First-principles data

Ag14Sn2Te9 (space group P-1)
functional: r2SCAN+rVV10 shifted to the HSE06 gap
theoretical onset above band gap: 0.19 eV
onset of direct absorption at 10 per μm: 1.45 eV
direct absorption at 589 nm: 36 per μm
efficiency of an ideal solar cell 0.5 μm thick by direct absorption: 23.2 %

Yb3Ag2 (space group P4/mbm)
functional: r2SCAN
bulk modulus: 43 GPa

ScHf5Co6 (space group Cmmm)
functional: r2SCAN
states at the Fermi level per eV per atom of its element (Sc 3d): 0.31
states at the Fermi level per eV per atom of its element (Hf 5d): 0.40
states at the Fermi level per eV per atom of its element (Co 3d): 0.14

Bi2ScO4Cl (space group P4/mmm)
functional: r2SCAN shifted to the HSE06 gap
refractive index at long wavelengths: 2.27
electronic permittivity: 5.15
refractive index at 589 nm: 2.36
birefringence at long wavelengths: 0.050
birefringence at 589 nm: 0.038
Abbe number: 19

SrAgAu2Al (space group I-4m2)
functional: r2SCAN
states at the Fermi level: 0.32 per eV per atom

SrCr10O15 (space group Cmce)
functional: r2SCAN+U
largest spin moment within a sphere: 2.76 μB
best other order less best altermagnet: -6.8 meV per magnetic atom

LaMgAuZn2 (space group Imm2)
functional: r2SCAN
absorption of a small sphere in water (400 to 700 nm): 23 μm²/μm³
absorption of a small sphere in water (700 to 1350 nm): 4.9 μm²/μm³

K3ScU2Se6 (space group C2/m)
functional: HSE06
theoretical band gap: 0.89 eV